Simulation summary

compound  system  method  remark  result
bare Rh(111)  Cl atom (bonded to Nb, and to Rh of the surface; one of 2 alike) of intact adsorbed NbCl5, coverage 1.01 per nm²  RPBE ΔSCF on r2SCAN+rVV10 geometries  its lab check passed, but had no case like this; at best metastable, as a reacted form is lower  Cl 2p3/2 core-electron binding energy (CEBE) from E_F on a scale anchored to one measured line 198.60 eV
OH-terminated amorphous InGaZnO4 (6.9 OH nm⁻²)  N atom (in C2H7InNO; bonded to 2 C and In, and to Ga of the surface) of the adsorbed product of the step O-In(NMe2)2* + H2O → O-In(NMe2)(OH)* + HNMe2 (earlier: In(NMe2)3 monomer binds at O-H and loses NMe2 as HNMe2), areal coverage of 0.86 per square nanometer  PBEsol ΔSCF on r2SCAN+rVV10 geometries  not checked against measurements; one small patch, and a learned potential made the glass; the surface is metastable, as it has a lower form; the product may have lower forms  core-level N 1s binding-energy shift (relative to N bonded to 2 C and In in gaseous In(NMe2)3) 0.50 eV